Calculated properties

Al3Ga2InN6 (P3m1)
functional: GGA-PBE
lattice constant a: 3.225 Å
lattice constant c: 15.80 Å
density: 4.891 g/cm³
mean distance to the nearest neighbour: 1.939 Å

Ni2CoRuSi8 (Cmmm), +1.5% (001) biaxial strain
functional: GGA-PBE
lattice constant a: 7.888 Å
lattice constant b: 11.13 Å
lattice constant c: 3.783 Å
density: 5.019 g/cm³
mean distance to the nearest neighbour: 2.356 Å
shortest distance from Si to its first shell of neighbours: 2.346 Å

α-AlF3, +2% (0001) biaxial strain
functional: GGA-PBEsol
lattice constant a: 5.079 Å
lattice constant c: 12.46 Å
density: 3.006 g/cm³
mean distance to the nearest neighbour: 1.812 Å
shortest distance from Al to its first shell of neighbours: 1.812 Å
longest distance from Al to its first shell of neighbours: 1.812 Å
lab value: unstrained AlF3 (R-3c): a = 4.93 Å, density 3.197 g/cm³ (293 K)

AlIn3Sb4 (P3m1)
functional: GGA-PBEsol
lattice constant a: 4.536 Å
lattice constant c: 14.93 Å
density: 5.358 g/cm³
mean distance to the nearest neighbour: 2.763 Å

Nb2AsP (Cm), uniaxial strain ε = +2% along [001]
functional: GGA-PBEsol
lattice constant a: 11.88 Å
lattice constant b: 3.357 Å
lattice constant c: 10.33 Å
density: 7.370 g/cm³
mean distance to the nearest neighbour: 2.544 Å
shortest distance from As to its first shell of neighbours: 2.590 Å

AgCu4As3S4 (Pm), -1.5% biaxial strain in the (001) plane
functional: GGA-PBE
lattice constant a: 5.391 Å
lattice constant b: 3.825 Å
lattice constant c: 11.64 Å
density: 4.969 g/cm³
mean distance to the nearest neighbour: 2.279 Å
shortest distance from Ag to its first shell of neighbours: 2.444 Å

Si3Ge2Sn (P3m1), -0.5% uniaxial strain along [0001]
functional: GGA-PBE
lattice constant a: 4.067 Å
lattice constant c: 9.974 Å
density: 4.047 g/cm³
mean distance to the nearest neighbour: 2.451 Å
shortest distance from Ge to its first shell of neighbours: 2.405 Å
longest distance from Ge to its first shell of neighbours: 2.572 Å

NiPt2Fe (P4/mmm)
functional: GGA-PBEsol
lattice constant a: 3.810 Å
lattice constant c: 3.631 Å
density: 15.90 g/cm³
mean distance to the nearest neighbour: 2.632 Å
lab value: a = 3.871, c = 3.635 Å (ferronickelplatinum), density 15.39 g/cm³ (ferronickelplatinum)

GaAgK2H6 (Fm-3m)
functional: GGA-PBEsol
lattice constant a: 7.750 Å
density: 3.736 g/cm³
mean distance to the nearest neighbour: 2.060 Å
shortest distance from H to its first shell of neighbours: 1.874 Å
longest distance from H to its first shell of neighbours: 2.001 Å

GaIn3Se4 (P3m1)
functional: rev-vdW-DF2
lattice constant a: 3.983 Å
lattice constant c: 16.74 Å
density: 5.271 g/cm³
mean distance to the nearest neighbour: 2.627 Å
shortest distance from In to its first shell of neighbours: 2.637 Å
longest distance from In to its first shell of neighbours: 2.801 Å

WMnPb2O6 (R-3m)
functional: PBE+U
lattice constant a: 5.766 Å
lattice constant c: 14.60 Å

8H-ZnS, under 2 GPa
functional: GGA-PBEsol
lattice constant a: 3.758 Å
lattice constant c: 24.58 Å
density: 4.307 g/cm³
mean distance to the nearest neighbour: 2.301 Å
shortest distance from S to its first shell of neighbours: 2.301 Å
longest distance from S to its first shell of neighbours: 2.306 Å
lab value: ZnS (8H, P63mc) at ambient pressure: a = 3.82, c = 24.96 Å; ZnS (wurtzite 2H, P63mc) at ambient pressure: density 4.089 g/cm³ (X-ray density)

Zr2HfPb3O9 (Cmmm)
functional: r²SCAN
lattice constant a: 5.875 Å
lattice constant b: 17.66 Å
lattice constant c: 4.132 Å
density: 8.726 g/cm³
mean distance to the nearest neighbour: 2.196 Å

Ga4SeS3 (P3m1)
functional: PBE+D3(BJ)
lattice constant a: 3.649 Å
lattice constant c: 15.58 Å
density: 4.196 g/cm³
mean distance to the nearest neighbour: 2.387 Å

Al2InScN4 (P3m1), -2.25% (11-20) biaxial strain
functional: GGA-PBE
lattice constant a: 3.294 Å
lattice constant c: 10.52 Å
density: 4.438 g/cm³
mean distance to the nearest neighbour: 1.939 Å
shortest distance from In to its first shell of neighbours: 2.086 Å
longest distance from In to its first shell of neighbours: 2.199 Å

Ga3SbS4 (I4/mmm)
functional: r²SCAN
lattice constant a: 5.430 Å
lattice constant c: 10.72 Å
density: 4.826 g/cm³
mean distance to the nearest neighbour: 2.663 Å
shortest distance from S to its first shell of neighbours: 2.624 Å
longest distance from S to its first shell of neighbours: 2.734 Å

Ti3Zr2N5 (R-3m), +0.5% (0001) biaxial strain
functional: GGA-PBE
lattice constant a: 3.130 Å
lattice constant c: 37.82 Å
density: 6.152 g/cm³
mean distance to the nearest neighbour: 2.184 Å
shortest distance from Ti to its first shell of neighbours: 2.159 Å
longest distance from Ti to its first shell of neighbours: 2.172 Å

Co3BiCr2O8 (R-3m)
functional: PBE+U
lattice constant a: 6.105 Å
lattice constant c: 15.54 Å

WGeSi (I4mm), +1% (001) biaxial strain
functional: GGA-PBE
lattice constant a: 3.320 Å
lattice constant c: 8.051 Å
density: 10.65 g/cm³
mean distance to the nearest neighbour: 2.646 Å
shortest distance from Ge to its first shell of neighbours: 2.634 Å
longest distance from Ge to its first shell of neighbours: 2.729 Å

NbTaC2 (P-6m2)
functional: GGA-PBEsol
lattice constant a: 3.681 Å
lattice constant c: 4.396 Å
density: 9.587 g/cm³
mean distance to the nearest neighbour: 2.125 Å

SnGeSe4 (P-3m1), +1.2% uniaxial strain along [0001]
functional: r²SCAN+D3(BJ)
lattice constant a: 3.709 Å
lattice constant c: 12.49 Å
density: 5.661 g/cm³
mean distance to the nearest neighbour: 2.637 Å
shortest distance from Sn to its first shell of neighbours: 2.682 Å
longest distance from Sn to its first shell of neighbours: 2.682 Å

Ni2HfSi2 (I4/mmm), under 3 GPa
functional: GGA-PBE
lattice constant a: 3.729 Å
lattice constant c: 9.652 Å
density: 8.713 g/cm³
mean distance to the nearest neighbour: 2.379 Å
shortest distance from Ni to its first shell of neighbours: 2.255 Å
longest distance from Ni to its first shell of neighbours: 2.255 Å

Fe2BiTiO6 (R3), under 3 GPa
functional: GGA-PBEsol
remark: not the ground state
lattice constant a: 5.271 Å
lattice constant c: 14.03 Å
density: 6.858 g/cm³
mean distance to the nearest neighbour: 1.971 Å
shortest distance from Fe to its first shell of neighbours: 1.939 Å
longest distance from Fe to its first shell of neighbours: 2.158 Å

CrZr2Hf (Pmmm)
functional: GGA-PBEsol
lattice constant a: 3.298 Å
lattice constant b: 4.778 Å
lattice constant c: 4.877 Å
density: 8.921 g/cm³
mean distance to the nearest neighbour: 2.903 Å
shortest distance from Cr to its first shell of neighbours: 2.903 Å

MoW2HfN4 (P3m1)
functional: GGA-PBE
lattice constant a: 2.899 Å
lattice constant c: 11.62 Å
density: 13.70 g/cm³
mean distance to the nearest neighbour: 2.197 Å
shortest distance from Hf to its first shell of neighbours: 2.264 Å
longest distance from Hf to its first shell of neighbours: 2.280 Å

C14 Mn2Ti
functional: GGA-PBEsol
lattice constant a: 4.672 Å
lattice constant c: 7.720 Å
density: 7.179 g/cm³
mean distance to the nearest neighbour: 2.440 Å
lab value: a = 4.832, c = 7.93 Å (C14)

Ti2WHfO8 (Pm), uniaxial strain ε = -3% along [100]
functional: r²SCAN
lattice constant a: 4.580 Å
lattice constant b: 3.029 Å
lattice constant c: 9.611 Å
density: 7.298 g/cm³
mean distance to the nearest neighbour: 1.965 Å
shortest distance from W to its first shell of neighbours: 1.887 Å

Al2CuAgNi2 (Amm2), +3.6% (001) biaxial strain
functional: GGA-PBEsol
lattice constant a: 4.169 Å
lattice constant b: 5.390 Å
lattice constant c: 8.388 Å
density: 6.039 g/cm³
mean distance to the nearest neighbour: 2.470 Å
shortest distance from Al to its first shell of neighbours: 2.457 Å

In2Ge2O7 (Fd-3m)
functional: GGA-PBE
lattice constant a: 9.864 Å
density: 6.739 g/cm³
mean distance to the nearest neighbour: 1.973 Å
shortest distance from Ge to its first shell of neighbours: 1.912 Å
longest distance from Ge to its first shell of neighbours: 1.912 Å

WVO5 (I4mm), under 1.5 GPa
functional: GGA-PBEsol
lattice constant a: 5.081 Å
lattice constant c: 8.852 Å
density: 4.575 g/cm³
mean distance to the nearest neighbour: 1.806 Å
shortest distance from V to its first shell of neighbours: 1.776 Å
longest distance from V to its first shell of neighbours: 1.820 Å

zinc-blende ZnSe (F-43m)
functional: GGA-PBE
lattice constant a: 5.731 Å
density: 5.093 g/cm³
mean distance to the nearest neighbour: 2.482 Å
shortest distance from Se to its first shell of neighbours: 2.482 Å
longest distance from Se to its first shell of neighbours: 2.482 Å
lab value: a = 5.669 Å (cubic), density 5.27 g/cm³ (zincblende)

HfW2TiSi4 (Pmm2), +1.2% (001) biaxial strain
functional: DFT-LDA
lattice constant a: 3.004 Å
lattice constant b: 8.010 Å
lattice constant c: 5.060 Å
density: 9.632 g/cm³
mean distance to the nearest neighbour: 2.585 Å
shortest distance from Hf to its first shell of neighbours: 2.717 Å